Calculated properties

Ta2WMo [Immm], (010) surface, 9.2 Å film; PBEsol; work function Φ: 4.81 eV
triclinic Mg3SnGe2Si2N8 [#1]; PBE0@PBE; computed E_gap: 3.35 eV
trigonal HfNbN2 [#156], neutral N vacancy defect (Vac_N), 36-atom supercell, elemental reference states; MACE-MPA-0 (machine-learned potential); ΔE_f: 2.30 eV
trigonal TlGaSSe [#156]; PBE+D3(BJ); bulk modulus B: 29 GPa